DFT-r2SCAN gives Mn substituting for Ti at the coincidence interface of C54 TiSi$_2$(001) with bcc Ta(110) (one solute atom per 1.18 nm², matched at 6:15 surface cells, rotated by 10.7°, Ta strained by 1.6% and 0.2%, with a the shortest axis and c the longest) (remark: not checked against measurements; an idealized interface, with no sites tried inside the Ta; the conductor would break within itself first) a surface segregation energy of the solute from a substitutional site in bulk TiSi$_2$ to the Ta fracture surface, negative when segregation is favorable of 0.15 eV.